DFT results

Compound, Method, "Near-Fermi-level density of states (DOS, window half-width ≈ 0.2 eV) [states/eV per atom]", Spin polarisation near the Fermi level [%], Largest atomic spin magnetic moment [μ_B], lab value
L21 MnPd₂In, HISS, 0.299, -12.83, 4.557, "ordered moment = 4.3 μB (cubic, for Mn, 4.2 K)"